Simulation summary

We ran transition-state theory on rev-vdW-DF2//r2SCAN+rVV10 on the reaction O-H* + Ru(cymene)(chd) → O-Ru(chd)(cymene·H)* (Ru(cymene)(chd) = (1,3-cyclohexadiene)(p-cymene)ruthenium) at a full inhibitor layer of bis(dimethylamino)dimethylsilane (bound by SiMe2(NMe2)2 + H* → SiC4H12N* + C2H7N; 2.1 per nm²), less one molecule per cell, on amorphous SiO2 with 4.1 OH per nm² (1.45 nm² cell, gas at 10 Pa) (remark: not checked against measurements; one patch of a glass that a learned potential made; the product can fall back, so it assumes a further step that takes 1 s; the reference layer relaxed to a lower form; the slab has a lower form; with estimated vibrations) and found that its log10 of the net rate per site in s⁻¹ at 150 °C, for this reaction in the absence of competing ones is -22.7, its log10 of the net rate per site in s⁻¹ at 250 °C, for this reaction in the absence of competing ones is -21.5 and its log10 of the net rate per site in s⁻¹ at 350 °C, for this reaction in the absence of competing ones is -20.6.
When the reaction O-H* + MoO2Cl2 → O-MoO2Cl* + HCl at a full inhibitor layer of 1-octanethiol (bound by OctSH + OH* → C8H17S* + H2O; 4.5 per nm²) on amorphous Al2O3 with 7.2 OH/nm² (A = 1.11 nm², P = 10 Pa) is calculated with transition-state theory on HSE06-D3(BJ)//r2SCAN+rVV10 (remark: not checked against measurements; an unconfirmed saddle; one patch of a glass that a learned potential made; the separated products may be too high; the slab has a lower form; with estimated vibrations), the log10 of the net rate per site in s⁻¹ at 250 °C, for this reaction in the absence of competing ones is -10.4, the log10 of the net rate per site in s⁻¹ at 400 °C, for this reaction in the absence of competing ones is -8.1 and the log10 of the net rate per site in s⁻¹ at 550 °C, for this reaction in the absence of competing ones is -6.6.